compound	space group	theory	remark	excess enthalpy over a mechanical mixture of R3m Cd₂Hg₃STe₄ and R3m Zn₂Hg₃STe₄ [meV per atom]
CdHg₃STe₄Zn	Cm, monoclinic	r2SCAN	doubtful: the cell and its end members may not have kept one structure	-2.419